compound  system  method  remark  quadrupole coupling C_Q of ¹¹⁵In [MHz]
am-InGaZnO4  In atom (bonded to 5 O; 3.31 Å from the defect) at an O vacancy holding two H (charge +2; as one H on metal and a hydroxyl; the missing O was bonded to 1 Ga and 3 Zn; nearest metals Zn at 1.8 Å, Zn at 1.9 Å, Zn at 2.7 Å, Ga at 3.1 Å and In at 3.4 Å)  LAK on r²SCAN geometries  such values missed their lab check, which had only other elements; a learned potential made the glass; the sign means little, as η is near 1  95